Calculated properties

[DFT-PBEsol] Ta3Nb5 [R32]: V/N = 18 A^3/atom
[rev-vdW-DF2] Hf2S4Se2Ti [#156]: formation energy per atom = -1.5 eV per atom
[DFT-PBEsol] C2Co6GaMg [#225], uniaxial strain ∥ [111]: -3%: cell length a = 7.388 Å, crystal density = 7.779 g/cm^3, mean nearest-neighbor separation = 1.993 Å, distance from cobalt to the closest atom in its first coordination shell = 1.845 Å, maximum distance from Co to its first-shell neighbors = 1.849 Å, mean transverse normal strain = 1.014 %
[vdW-DF-cx] AlRu5Ti4 [#123] (remark: doubtful: it includes the strain energy of another functional's geometry): formation energy per atom = -0.7 eV per atom
[DFT-r2SCAN] Ge4HfPd6 [#187]: V/N = 16 A^3/atom
[r²SCAN+D3(BJ)] Bi2Sb4SeTe8 [#8], (001) in-plane biaxial strain of +3.6%: strain-induced change in total energy = 17.80 meV/atom, average in-plane stress (σxx + σyy)/2 (tensile > 0) = 2.304 GPa
[MACE-MPA-0 (machine-learned potential)] O6Pt3Tc [#65]: shear modulus (VRH average) = 39.30 GPa, E_Hill = 109.9 GPa, ν_VRH = 0.398, polycrystalline longitudinal elastic wave velocity vl = 4.596 km/s, polycrystalline shear wave velocity = 1.893 km/s, elastic-constant Debye temperature TD = 280.2 K
[DFT-r2SCAN] Hf2Ti2In [Pmmm]: maximum distance from Hf to its first-shell neighbors = 3.267 Å
[MEAM (force field)] body-centered cubic Pd: relative energy vs. the P63/mmc polymorph = 159.3 meV/atom
[MS-B86bl] Li2SiTe3 [#44]: theoretical minimum vertical band gap = 0.440 eV
[DFT-HSE06] Al2CoCu4 [#166] (remark: doubtful): V/N = 13 A^3/atom
[DD-PBE0] Al6SSe5 [#156], (0001) in-plane biaxial strain of -3%: theoretical electronic band gap = 2.4 eV
[DFT-r2SCAN] Mg4O5Sr [#12]: directionally averaged hole effective mass (harmonic mean) = 0.988 m0
[DFT-PBEsol] Al2As5In4N [#6]: formation energy per atom = -0.2 eV per atom
[optB88-vdW] Br2F2Ru [#65] (remark: not the ground state): formation energy per atom = -1.4 eV per atom
[vdW-DF2] AlAu2BO4 [#82]: theoretical electronic band gap = 0.0 eV
[DFT-r2SCAN] Cd2Cl12Ir2KRb [#5], uniaxial strain ∥ [100]: +2%: theoretical minimum vertical band gap = 2.595 eV
[TASK] Cs2I4Mg [#11] (remark: doubtful): directionally averaged hole effective mass (harmonic mean) = 0.982 m0
[DFT-r2SCAN] InGeTe2 [P4/mmm]: cell length a = 4.317 Å, unit-cell edge length c = 6.105 Å, crystal density = 6.461 g/cm^3, mean nearest-neighbor separation = 3.052 Å
[DFT-PBEsol] Cd3ZnS3Te [P3m1]: lowest optical phonon frequency at Γ (imaginary shown as negative) = 24.18 cm-1
[HISS+SOC] Cd2O5U [#15] (remark: doubtful): electron effective mass = 7.65 m0
[DFT-r2SCAN] calcite-type BInO3 [#167], [1-100] axis strained by +2%, remaining dimensions unchanged: electron effective mass = 0.43 m0
[GFN1-xTB (tight binding)] AlGa4NP4 [#1], (001) in-plane biaxial strain of -2.4%: V/N = 20 A^3/atom
[GLLB-SC] CdMgS3Zn [#186]: directionally averaged hole effective mass (harmonic mean) = 0.737 m0